DFT results

BaSr2Sn3O9 in P4/mmm, -3% biaxial strain in the (001) plane by PBE → hole effective mass (harmonic mean over directions) 1.367 m0
Zr2BiKO6 in P4/mmm by PBEsol (remark: doubtful) → hole effective mass (harmonic mean over directions) 1.733 m0
Al2YLaO6 in I-42m by rSCAN (remark: doubtful) → hole effective mass (harmonic mean over directions) 1.138 m0
Mg3S2Te in P3m1 by LDA → hole effective mass (harmonic mean over directions) 0.423 m0, Voigt–Reuss–Hill shear modulus 15.73 GPa, Young's modulus (Voigt–Reuss–Hill average) 42.81 GPa, second-order elastic constant C11 78.94 GPa, second-order elastic constant C12 39.56 GPa